1. (C6H6O2)(C10H2N4) (space group P-1): r2SCAN+SOC magnitude of the valence-band spin splitting 0.00 meV, valence-band spin-splitting coefficient α 0.00 eV Å, spin-orbit-induced spin splitting in the conduction band 0.00 meV, k-linear conduction-band spin-splitting coefficient 0.00 eV Å